Computed values

Compound  Symmetry  System  Method  Remark  Result
orthorhombic AlHBr  Immm, #71  on the lattice of TlHBr  DFT (r2SCAN)  -  lowest q = 0 optical phonon frequency ν_opt (minus sign if imaginary) -108.9 cm^-1; ⟨ε∞⟩ 3.933; zero-frequency electronic refractive index (directional average) 1.983
InSbSeTe2  C2/m  -  r2SCAN+D3(BJ)  -  lowest q = 0 optical phonon frequency ν_opt (minus sign if imaginary) 39.66 cm^-1
ThSi2-type YSi2  I41/amd  +3% uniaxial strain along [100]  PET-OMat-S (machine-learned potential)  -  lowest q = 0 optical phonon frequency ν_opt (minus sign if imaginary) 82.15 cm^-1
hexagonal Sc2CSb  P63/mmc, #194  on the lattice of Ti2CSb  hybrid DFT (HSE06)  -  lowest q = 0 optical phonon frequency ν_opt (minus sign if imaginary) 92.18 cm^-1
C15 TiCo2  Fd-3m  +3% biaxial strain in the (110) plane, other dimensions held  PET-MAD-S 1.6 (machine-learned potential)  -  lowest q = 0 optical phonon frequency ν_opt (minus sign if imaginary) -32.59 cm^-1
monoclinic MgZn5S2Se4  Cm, #8  -1% uniaxial strain along [001]  DFT (r2SCAN)  -  lowest q = 0 optical phonon frequency ν_opt (minus sign if imaginary) 49.74 cm^-1; ⟨ε∞⟩ 5.651; zero-frequency electronic refractive index (directional average) 2.377
CdZn2STe2  I-4m2  -3% uniaxial strain along [001]  MACE-MPA-0 (machine-learned potential)  -  lowest q = 0 optical phonon frequency ν_opt (minus sign if imaginary) 35.60 cm^-1
InGa3AsBi3  R3m  on the lattice of InGa3AsSb3  DFT-PBEsol  -  lowest q = 0 optical phonon frequency ν_opt (minus sign if imaginary) 11.65 cm^-1
monoclinic PbCl4  C2/c, #15  -  r2SCAN+D3(BJ)  -  lowest q = 0 optical phonon frequency ν_opt (minus sign if imaginary) 27.54 cm^-1
Cs2ScAlTe4  C2  +2% biaxial strain in the (001) plane  DFT-PBEsol  -  lowest q = 0 optical phonon frequency ν_opt (minus sign if imaginary) 22.51 cm^-1; ⟨ε∞⟩ 4.870; zero-frequency electronic refractive index (directional average) 2.207
tetragonal Nb4N5  I4/m, #87  -  DFT-PBEsol  -  lowest q = 0 optical phonon frequency ν_opt (minus sign if imaginary) 138.2 cm^-1
tetragonal Y4RuZn3  P4/mmm, #123  -  PET-OMat-S (machine-learned potential)  -  lowest q = 0 optical phonon frequency ν_opt (minus sign if imaginary) 52.00 cm^-1
cubic Co2ZnSn  Fm-3m, #225  +2.4% biaxial strain in the (110) plane, other dimensions held  DFT (r2SCAN)  -  lowest q = 0 optical phonon frequency ν_opt (minus sign if imaginary) 148.0 cm^-1
monoclinic CdHg2In3Sb3Se3  Cm, #8  on the lattice of CdHg2In3Sb3S3  DFT-PBEsol  -  lowest q = 0 optical phonon frequency ν_opt (minus sign if imaginary) 18.02 cm^-1
tetragonal ordered Sr0.25Ca0.75S  P4/mmm, #123  -1.5% uniaxial strain along [110]  vdW-DF2  -  lowest q = 0 optical phonon frequency ν_opt (minus sign if imaginary) 73.37 cm^-1
tetragonal Ru8Ga  I4/mmm, #139  -  DFT-PBEsol  -  lowest q = 0 optical phonon frequency ν_opt (minus sign if imaginary) 133.2 cm^-1
B19 VPt  -  -  DFT-PBEsol  -  lowest q = 0 optical phonon frequency ν_opt (minus sign if imaginary) 95.11 cm^-1
rhombohedral BaRh2Sn  R-3m, #166  +0.75% uniaxial strain along [0001]  PET-OMAD-S (machine-learned potential)  -  lowest q = 0 optical phonon frequency ν_opt (minus sign if imaginary) 63.08 cm^-1
L12 Au3Li  -  -  hybrid DFT (HSE06)  -  lowest q = 0 optical phonon frequency ν_opt (minus sign if imaginary) 88.15 cm^-1
monoclinic Cd3ZnSe3Te  Cm, #8  at 1.5 GPa  PET-OMAD-S (machine-learned potential)  -  lowest q = 0 optical phonon frequency ν_opt (minus sign if imaginary) 24.53 cm^-1
cubic W3Mn  Fm-3m, #225  -  DFT-PBEsol  -  lowest q = 0 optical phonon frequency ν_opt (minus sign if imaginary) 159.7 cm^-1
tetragonal GaPSe4  P-42c, #112  -  PET-OMat-S+D3(BJ) (machine-learned potential)  doubtful: it relaxed to a cell whose proportions differ from the given one's by over 8%  lowest q = 0 optical phonon frequency ν_opt (minus sign if imaginary) 55.51 cm^-1
tetragonal Ti5Ru3  P4/mmm, #123  -  MACE-MPA-0 (machine-learned potential)  -  lowest q = 0 optical phonon frequency ν_opt (minus sign if imaginary) 75.92 cm^-1
trigonal ordered In0.25Al0.75Sb  P3m1, #156  +2% biaxial strain in the (11-20) plane  PET-OMat-S (machine-learned potential)  -  lowest q = 0 optical phonon frequency ν_opt (minus sign if imaginary) 33.60 cm^-1
cubic GaNbF6  Fm-3m, #225  -  hybrid DFT (HSE06)  -  lowest q = 0 optical phonon frequency ν_opt (minus sign if imaginary) 17.95 cm^-1
tetragonal MgSm3Y2  P4/mmm, #123  -  SevenNet-l3i5 (machine-learned potential)  -  lowest q = 0 optical phonon frequency ν_opt (minus sign if imaginary) 37.89 cm^-1
orthorhombic MnO2  Pnnm, #58  at 4.5 GPa  MACE-MPA-0 (machine-learned potential)  doubtful  lowest q = 0 optical phonon frequency ν_opt (minus sign if imaginary) 99.72 cm^-1
monoclinic CsLiSnBr4Cl2  C2, #5  -3% biaxial strain in the (001) plane, other dimensions held  PET-MAD-S 1.6 (machine-learned potential)  -  lowest q = 0 optical phonon frequency ν_opt (minus sign if imaginary) 30.10 cm^-1
trigonal Ga7AlN5As3  P3m1, #156  -4.5% biaxial strain in the (0001) plane, other dimensions held  DFT (r2SCAN)  -  lowest q = 0 optical phonon frequency ν_opt (minus sign if imaginary) 27.57 cm^-1
monoclinic KAgZn3O4  Cm, #8  -  MACE-MPA-0 (machine-learned potential)  -  lowest q = 0 optical phonon frequency ν_opt (minus sign if imaginary) 39.89 cm^-1
monoclinic Cu2HgSnSe3Te  Cm, #8  -1.5% biaxial strain in the (010) plane  DFT (r2SCAN)  -  lowest q = 0 optical phonon frequency ν_opt (minus sign if imaginary) 31.69 cm^-1
rhombohedral Ba2BiTaO6  R-3, #148  at 10 GPa  DFT-PBEsol  -  lowest q = 0 optical phonon frequency ν_opt (minus sign if imaginary) 34.77 cm^-1; ⟨ε∞⟩ 5.726; zero-frequency electronic refractive index (directional average) 2.393; Δn (ne − no) -0.032